compound	system	functional	remark	stretched Rh-F bond length in the TS geometry (bond breaking) [Å]	abs(ν_imag) at the TS, rigid slab [cm^-1]	net QTAIM charge on the adsorbate in the transition state [e]	change in forward activation energy on including zero-point energy [eV]
RhF5* dissociation to RhF4* + F* on Si-terminated RhSi(011), a MnP-type structure indexed with b < a < c	-	rev-vdW-DF2	the saddle is mainly another motion than the bond's breaking; further bonds break past the saddle	2.19	32	-2.06	-0.01
reaction Rh(CH3CH(CH2)CH3)F* → Rh(CH3CH(CH2)CH3)* + F* on Al/Rh-terminated RhAl(110)	-	rev-vdW-DF2	-	2.76	116	-1.39	0.01
the reaction RhF* → Rh* + F* on Rh(111) precovered with 6.0 N per nm²	1.01 nm² cell	rev-vdW-DF2	the layer has a lower arrangement that the search missed	2.83	38	0.00	-0.02